Computed values

According to r2SCAN+rVV10, C13H9BrN2 (P-1) has an electron effective mass m* of 1.00 mₑ.